Computed values

Q: What does HSE06-D3(BJ)//r²SCAN+rVV10 with a ωB97M-V cluster correction give for the etch step (*O)(*Si)(*SiH)SiF + HF(g) + H2O(g) → (*O)(*SiH)SiF2 + *SiH + H2O(g) (HF breaking the Si-Si back bond, with H2O as the proton's relay; O inserted in one of its back bonds) on (2×1)-reconstructed Si(100) surface with each dimer atom capped by a single H (1.18 nm² cell) (remark: r2SCAN+rVV10 missed its lab check on barriers; a higher saddle may lie on the way; the saddle covers only a later part of the step)?
A: The activation barrier (from the adsorbed state) is 1.06 eV and the transition-state energy (relative to the separated reactants) is 0.25 eV.

Q: What does r²SCAN on HSE06 geometries give for a vacancy–vacancy defect pair (V_P–V_Ga) in zinc-blende gallium(III) phosphide in F-43m, #216 (charge -1, spin 1/2, about Cs symmetry, nucleus: Ga with 3 P at 2.31 to 2.32 Å, 4.21 Å from the atom with the most spin) (remark: this charge is never the stable one)?
A: The net spin on the atom (in its Voronoi cell) is 0.149 electrons.